Relaxed structures from a DFT study of Ba on Zn's site in MgZn3Se4 (P-43m)

They can include metastable forms and reference structures, such as a clean host or a free molecule. Learned potentials proposed many of the starting structures, and made any amorphous part.

A periodic cell (BaMg6Se24Zn17, charge -2), relaxed in DD-RSH-CAM with forces of up to 0.16 eV/Å left:
48
Lattice="-5.7376 -5.7376 5.7376 -5.7376 5.7376 5.7376 -5.7376 0 -11.4751" pbc="T T T"
Se -7.281 -1.477 -9.894
Zn -9.144 0.644 -7.893
Se -6.834 1.603 -7.35
Se -9.998 -1.754 -6.95
Zn -8.925 2.361 -6.099
Zn -8.459 -3.22 -5.784
Mg -5.817 -0.004 -5.79
Se -9.764 -4.751 -4.431
Se -7.27 -1.507 -4.256
Se -4.267 1.33 -4.256
Se -10.015 1.263 -4.032
Ba -10.976 -2.18 -3.509
Zn -5.752 2.82 -2.996
Zn -11.491 2.856 -2.914
Zn -5.775 -2.848 -2.826
Zn -2.878 -0.067 -2.814
Zn -8.42 0.044 -2.629
Se -12.802 1.259 -1.553
Se -4.324 -1.47 -1.416
Se -10.052 4.196 -1.403
Se -7.047 1.526 -1.335
Se -9.642 -1.25 -0.957
Zn -8.646 2.827 0.033
Mg -5.702 -0.039 0.12
Zn -8.465 -3 0.192
Mg -11.562 -0.128 0.168
Se -13.062 -1.754 1.356
Se -4.212 1.522 1.366
Se -7.237 4.326 1.393
Se -10.108 1.483 1.489
Se -7.114 -1.489 1.637
Zn -5.699 2.915 2.728
Zn -8.638 0.038 2.847
Zn -14.234 -0.282 2.916
Zn -5.721 -2.949 3.043
Se -10.116 -1.448 4.109
Se -7.288 1.645 4.103
Se -12.958 1.401 4.262
Se -7.228 -4.372 4.352
Mg -5.492 0.376 5.356
Zn -8.668 -2.8 5.589
Mg -11.447 -0.009 5.696
Zn -8.568 2.901 5.795
Mg -5.794 5.521 5.754
Se -7.538 -0.918 6.587
Se -10.127 1.548 7.162
Zn -8.696 0.057 8.492
Se -10.027 -1.436 9.885

A periodic cell (BaMg6Se24Zn17, charge -3, net moment 1 μB), relaxed in DD-RSH-CAM:
48
Lattice="-5.7376 -5.7376 5.7376 -5.7376 5.7376 5.7376 -5.7376 0 -11.4751" pbc="T T T"
Se -7.266 -1.465 -9.893
Zn -9.167 0.626 -7.95
Se -6.85 1.572 -7.429
Se -9.953 -1.79 -6.864
Zn -8.976 2.363 -6.136
Mg -5.873 -0.013 -5.823
Zn -8.441 -3.291 -5.711
Se -9.794 -4.766 -4.366
Se -4.321 1.286 -4.253
Se -7.273 -1.532 -4.238
Se -10.027 1.183 -3.993
Ba -10.958 -2.145 -3.469
Zn -5.784 2.819 -3.025
Zn -11.482 2.823 -2.933
Zn -5.777 -2.863 -2.821
Zn -2.886 -0.064 -2.817
Zn -8.443 0.003 -2.569
Se -12.802 1.243 -1.541
Se -4.341 -1.45 -1.41
Se -10.061 4.201 -1.422
Se -7.051 1.531 -1.33
Se -9.643 -1.295 -0.888
Zn -8.64 2.858 0.014
Mg -5.688 -0.002 0.147
Mg -11.562 -0.13 0.205
Zn -8.445 -3.024 0.277
Se -13.103 -1.787 1.306
Se -4.191 1.598 1.311
Se -7.232 4.347 1.379
Se -10.086 1.516 1.472
Se -7.056 -1.463 1.684
Zn -5.684 2.934 2.718
Zn -8.616 0.073 2.828
Zn -14.197 -0.304 2.904
Zn -5.659 -2.925 3.079
Se -10.13 -1.419 4.047
Se -7.291 1.687 4.101
Se -7.214 -4.364 4.33
Se -12.969 1.403 4.268
Mg -5.458 0.405 5.314
Zn -8.662 -2.751 5.522
Mg -11.438 -0.001 5.675
Mg -5.778 5.527 5.744
Zn -8.562 2.942 5.785
Se -7.497 -0.907 6.549
Se -10.129 1.585 7.124
Zn -8.675 0.096 8.426
Se -10.02 -1.36 9.821

A periodic cell (BaMg6Se24Zn17, charge -1, net moment 1 μB), relaxed in DD-RSH-CAM:
48
Lattice="-5.7376 -5.7376 5.7376 -5.7376 5.7376 5.7376 -5.7376 0 -11.4751" pbc="T T T"
Se -7.332 -1.399 -9.857
Zn -9.124 0.406 -8.015
Se -7.054 1.486 -7.247
Se -10.019 -1.744 -6.927
Zn -8.415 -3.2 -5.798
Mg -5.804 -0.064 -5.753
Zn -8.608 2.726 -5.826
Se -9.707 -4.829 -4.532
Se -7.277 -1.532 -4.264
Se -4.253 1.345 -4.301
Se -9.993 1.375 -4.248
Ba -11.062 -2.406 -3.408
Zn -11.494 2.879 -2.991
Zn -5.764 -2.838 -2.817
Zn -2.877 -0.065 -2.836
Zn -8.48 0.088 -2.772
Se -12.782 1.282 -1.607
Se -7.213 -4.305 -1.459
Se -4.323 -1.452 -1.413
Se -7.092 1.526 -1.41
Se -10.06 4.194 -1.44
Se -9.654 -1.206 -1.05
Zn -8.619 2.857 0.011
Mg -11.486 -0.015 0.12
Mg -5.758 -0.027 0.066
Zn -8.469 -2.933 0.165
Se -12.915 -1.617 1.422
Se -4.25 1.477 1.366
Se -7.208 4.312 1.407
Se -10.063 1.528 1.495
Se -7.128 -1.461 1.63
Zn -5.727 2.851 2.739
Zn -11.414 -2.937 2.779
Zn -8.642 0.054 2.864
Zn -5.744 -2.937 3.017
Zn -14.238 -0.222 2.956
Se -10.091 -1.438 4.151
Se -7.317 1.648 4.167
Se -4.272 4.185 4.188
Se -7.22 -4.38 4.341
Mg -5.654 0.246 5.401
Zn -8.684 -2.844 5.599
Mg -11.451 0.001 5.71
Mg -5.817 5.476 5.721
Zn -8.605 2.936 5.839
Se -7.545 -1 6.678
Se -10.118 1.525 7.197
Zn -8.721 0.022 8.545
